Calculated properties

* CdO2Zn (P3m1, No. 156): DFT-HSE06 calculated widest gap near the Fermi level 1.274 eV, calculated gap between filled and empty levels 1.274 eV